Within r2SCAN+rVV10, Ge3P3Rb2 (No. 12) is found to have an effective mass of holes at 2° to the a-axis of 0.78 m_0, a hole effective mass along the b axis of 2.4 m_0 and an effective hole mass along a direction tilted 2° from the normal to the a–b plane of 6.2 m_0.
As3Ba2Mg2 (No. 12) was studied in r2SCAN+rVV10, where its hole effective mass along the b axis equals 0.34 m_0, its hole effective mass mh* normal to the (001) plane equals 0.99 m_0 and its a-axis hole mass mh,a equals 8.0 m_0.
BKO8P2Zn (No. 15) was studied in r2SCAN, where its hole mass parallel to the c-axis equals 4.8 m_0 and its hole effective mass along the b axis equals 7.1 m_0.
B2Ba2O6Zn (No. 12) was studied in r2SCAN, where its hole effective mass along the b axis equals 0.76 m_0, its effective mass of holes at 13° to the a-axis equals 2.3 m_0 and its effective hole mass along a direction tilted 13° from the normal to the a–b plane equals 7.5 m_0.